PBE+D4 run on InGaAl2P4 (space group Pm) (remark: doubtful: the cell isn't fully relaxed) finished: average volume per atom = 22 Å³ per atom
Stillinger-Weber (force field) run on Zn2SSe (space group P3m1), uniaxial strain ε = +1.5% along [11-20] finished: average volume per atom = 22 Å³ per atom
r2SCAN meta-GGA run on Ga4AsN3 (space group Cm) finished: average volume per atom = 14 Å³ per atom
DFT (PBEsol) run on In2YAlN4 (space group P3m1) finished: average volume per atom = 15 Å³ per atom
DFT (PBEsol) run on Li2CuBi (space group Fm-3m), external pressure of 16 GPa finished: average volume per atom = 13 Å³ per atom
r2SCAN meta-GGA run on SnAl7 (space group P4/mmm) finished: average volume per atom = 17 Å³ per atom
DFT (PBEsol) run on ZrTaC2 (space group P4/mmm) finished: average volume per atom = 12 Å³ per atom
PBE+D3(BJ) run on NbMoSSe3 (space group P3m1) finished: average volume per atom = 20 Å³ per atom